Calculated properties

Sc2In3AlN6 in Pmm2, neutral Sc-on-In antisite (site 3 of 3), 48-atom cell, from the pure elements / GGA-PBEsol / formation enthalpy -4.76 eV